Simulation summary

DFT-r2SCAN predicts that lanthanum yttrium oxide in P3m1, No. 156 has a volume of 15.0 Å³/atom.